Simulation summary

Al3GaIn2Sb6 (space group Cm, #8)
functional: MACE-MPA-0 (machine-learned potential)
lowest optical phonon at the zone centre (negative if imaginary): 39.25 cm⁻¹

W4Mo3 (space group Fmmm)
functional: EAM (force field)
lowest optical phonon at the zone centre (negative if imaginary): 57.98 cm⁻¹

GaYP2 (space group P3m1)
functional: DFT-PBE
lowest optical phonon at the zone centre (negative if imaginary): 45.14 cm⁻¹

TiZr2HfO8 (space group C222, #21), shear strain of +3% between the [010] and [100] directions
functional: DFT-PBEsol
lowest optical phonon at the zone centre (negative if imaginary): 88.93 cm⁻¹
mean electronic relative permittivity: 4.875
long-wavelength refractive index (mean over directions): 2.208

CuNiCo2 (space group R3m, #160)
functional: MACE-MPA-0 (machine-learned potential)
lowest optical phonon at the zone centre (negative if imaginary): 93.15 cm⁻¹

wurtzite SiGe, uniaxial ε_[11-20] = -4.5%, ε_⊥ = 0
functional: vdW-DF-C09
lowest optical phonon at the zone centre (negative if imaginary): 65.99 cm⁻¹

bct Si (space group I4/mmm)
functional: GFN1-xTB (tight binding)
lowest optical phonon at the zone centre (negative if imaginary): 118.9 cm⁻¹

IrTe2 (space group Pnnm, #58)
functional: DFT-PBEsol
lowest optical phonon at the zone centre (negative if imaginary): 74.79 cm⁻¹

BiSbO4 (space group Cmmm), +2.4% uniaxial strain along [010], other dimensions held
functional: DFT-PBE
lowest optical phonon at the zone centre (negative if imaginary): 75.35 cm⁻¹
mean electronic relative permittivity: 6.391

fluorite-type NiSi2, -3% uniaxial strain parallel to [001]
functional: PET-OMAD-S (machine-learned potential)
lowest optical phonon at the zone centre (negative if imaginary): 305.3 cm⁻¹

TiY2O5 (space group Cmcm, #63)
functional: MACE-MPA-0 (machine-learned potential)
lowest optical phonon at the zone centre (negative if imaginary): -164.2 cm⁻¹

calcite-type CoCO3, lattice parameters set to MnCO3 values
functional: DFT-PBE
lowest optical phonon at the zone centre (negative if imaginary): 107.8 cm⁻¹

KO4I (space group F-43m)
functional: DFT-PBE
lowest optical phonon at the zone centre (negative if imaginary): -109.2 cm⁻¹

Z-phase CrNbN
functional: DFT (r2SCAN)
lowest optical phonon at the zone centre (negative if imaginary): 142.0 cm⁻¹

Al4Te2SeS (space group P3m1, #156)
functional: PBE+D3(BJ)
lowest optical phonon at the zone centre (negative if imaginary): 22.88 cm⁻¹

WZnSr2O6 (space group Fm-3m, #225), at 4 gigapascals
functional: PET-OMat-S (machine-learned potential)
lowest optical phonon at the zone centre (negative if imaginary): -142.2 cm⁻¹

AlNbO4 (space group P-4m2), at 20 GPa
functional: PET-OMAD-S (machine-learned potential)
lowest optical phonon at the zone centre (negative if imaginary): -138.4 cm⁻¹

Li2O (space group Fm-3m, #225), +2% biaxial strain parallel to (111)
functional: rigid-ion Morse (force field)
lowest optical phonon at the zone centre (negative if imaginary): 452.0 cm⁻¹

Ti3ZrO8 (space group Cmmm, #65)
functional: rigid-ion Morse (force field)
lowest optical phonon at the zone centre (negative if imaginary): 200.5 cm⁻¹

beta-GaCo, -1.2% uniaxial strain parallel to [110]
functional: AM05
lowest optical phonon at the zone centre (negative if imaginary): 239.5 cm⁻¹

InCuSe2 (space group P3m1, #156), +2% biaxial strain parallel to (0001)
functional: vdW-DF-cx
lowest optical phonon at the zone centre (negative if imaginary): 32.84 cm⁻¹

cubic perovskite PbSnO3 (space group Pm-3m), at 6 GPa
functional: SevenNet-l3i5 (machine-learned potential)
lowest optical phonon at the zone centre (negative if imaginary): -103.3 cm⁻¹

La2ScAlO6 (space group R-3)
functional: SevenNet-0 (machine-learned potential)
lowest optical phonon at the zone centre (negative if imaginary): 35.81 cm⁻¹

H2FeO2, 2D form, biaxial strain ε_∥ = -0.5%
functional: DFT (LDA)
lowest optical phonon at the zone centre (negative if imaginary): 253.3 cm⁻¹

WNbTe4, 2D form
functional: PET-OMat-S (machine-learned potential)
lowest optical phonon at the zone centre (negative if imaginary): 58.61 cm⁻¹

Sm-type Li, -1% uniaxial strain parallel to [0001]
functional: PET-MAD-S 1.6 (machine-learned potential)
lowest optical phonon at the zone centre (negative if imaginary): 116.1 cm⁻¹

Zn2SeTe (space group R3m, #160), +1.5% biaxial strain parallel to (0001)
functional: PET-OMat-S (machine-learned potential)
lowest optical phonon at the zone centre (negative if imaginary): 42.93 cm⁻¹

ReTe2, 2D form
functional: AM05
lowest optical phonon at the zone centre (negative if imaginary): 118.8 cm⁻¹

InBNSb (space group P3m1)
functional: PET-MAD-S 1.6 (machine-learned potential)
lowest optical phonon at the zone centre (negative if imaginary): 73.59 cm⁻¹

tetragonal GeO2, uniaxial ε_[001] = +2%, ε_⊥ = 0
functional: DFT-PBEsol
lowest optical phonon at the zone centre (negative if imaginary): 158.7 cm⁻¹

CuSbOS (space group R3m, #160), at 2 gigapascals
functional: SevenNet-0 (machine-learned potential)
lowest optical phonon at the zone centre (negative if imaginary): 49.52 cm⁻¹

InNaTe2 (space group I4/mcm, #140)
functional: DFT-PBE
lowest optical phonon at the zone centre (negative if imaginary): 33.23 cm⁻¹